First-principles data

Cu3P2O8 (P-1) by r²SCAN (remark: not the ground state) => bulk modulus 79 GPa
Ag2Cu5 (C2/c) by SevenNet-l3i5 (machine-learned potential) => bulk modulus 127 GPa
Nb5W4Cr (P4/mmm) by r²SCAN => bulk modulus 235 GPa
YIrAl (P-62m) by SevenNet-l3i5 (machine-learned potential) => bulk modulus 121 GPa
K2ZrTaS6 (Fm-3m) by PBEsol => bulk modulus 77 GPa
Sc5Bi4S (I4/mmm) by r²SCAN => bulk modulus 66 GPa
Ru6CoNi3 (P4mm) by SevenNet-l3i5 (machine-learned potential) => bulk modulus 235 GPa
ordered HfSn0.5Ge0.5O4 (Cmmm) by MACE-MPA-0 (machine-learned potential) => bulk modulus 188 GPa
Ti3VCN (Amm2) by MACE-MPA-0 (machine-learned potential) => bulk modulus 206 GPa
ScZr4TiGe4 (P4/m) by PBEsol => bulk modulus 129 GPa
CdInAsTe (R3m) by r²SCAN => bulk modulus 48 GPa
Pd2AgSn (P4/mmm) by r²SCAN (remark: doubtful: it relaxed to a cell whose proportions differ from the given one's by over 8%) => bulk modulus 137 GPa
Y3Lu3Al2N (Fmm2) by PBEsol => bulk modulus 70 GPa
Au3NbS3Se (R3m) by PBEsol => bulk modulus 41 GPa
Rb2PbHfSe4 (P-1), P-1 ordering by PET-MAD-S 1.6 (machine-learned potential) => bulk modulus 37 GPa
Ba2InO4 (I4/mmm) by HSE06 => bulk modulus 98 GPa
CaTiAs2O8 (C2/m) by MACE-MPA-0 (machine-learned potential) => bulk modulus 63 GPa
BaCa3S4 (Cmmm) by BLYP => bulk modulus 49 GPa
Mg2FePN4 (Fmm2) by MACE-MPA-0 (machine-learned potential) => bulk modulus 159 GPa
Rh4AgCu (Amm2) by PBEsol => bulk modulus 229 GPa
MnAg5 (Cmmm) by MACE-MPA-0 (machine-learned potential) => bulk modulus 86 GPa
Co2O3 (Ia-3) by MACE-MPA-0 (machine-learned potential) => bulk modulus 105 GPa
Mo12Al3Ir (Fm-3) by SevenNet-0 (machine-learned potential) => bulk modulus 235 GPa
Zn2Al2N2SO (Pm), lattice fixed to that of Zn2Ga2N2SO by SevenNet-l3i5 (machine-learned potential) => bulk modulus 81 GPa